Calculated properties

* clean ruthenium (0001) versus OH-terminated amorphous HfO2 (6.7 OH/nm²), initial uptake of (cyclopentadienyl)tris(dimethylamido)hafnium after the inhibitor bis(dimethylamino)dimethylsilane (100 Pa; a full layer wherever it stays), precursor pressure at the surface 10 Pa: transition-state theory on rev-vdW-DF2//r2SCAN+rVV10 (no better than guessing on published processes) (remark: this method missed its lab check on sticking probabilities; first steps on ideal surfaces, not a film's selectivity; one patch of a glass that a learned potential made; this approach missed its lab check on selectivity; uptake on HfO2 is rough; uptake on Ru(0001) may be too high) log10 of the uptake rate on Ru(0001) over that on HfO2 (150 °C) 13.4, log10 of the uptake rate on Ru(0001) over that on HfO2 (250 °C) 10.9, log10 of the uptake rate on Ru(0001) over that on HfO2 (350 °C) 9.2